First-principles data

When the initial uptake of tetraisopropoxohafnium after the inhibitor aniline (100 Pa; a layer with a one-molecule gap in each cell wherever it stays) on clean Cu(111) surface versus an a-SiO2 surface with 4.1 OH groups per nm² (precursor gas at 10 Pa) is calculated with transition-state theory on optB88-vdW//r²SCAN+rVV10 (no better than guessing on published processes) (remark: r2SCAN+rVV10 missed its lab check on sticking probabilities; first steps on ideal surfaces, not a film's selectivity; one patch of a glass that a learned potential made; the limits are for a further step that takes 1 s or no time; the slab has a lower form; this approach missed its lab check on selectivity; uptake on Cu(111) is rough), the lower bound on log10 of the ratio of uptake rates, Cu(111) to SiO2, at 250 °C is -1.0, the lower bound on log10 of the ratio of uptake rates, Cu(111) to SiO2, at 350 °C is -2.1, the maximum log10 ratio of uptake rates, Cu(111) over SiO2, at 250 °C (upper bound) is 0.0 and the maximum log10 ratio of uptake rates, Cu(111) over SiO2, at 350 °C (upper bound) is -0.1.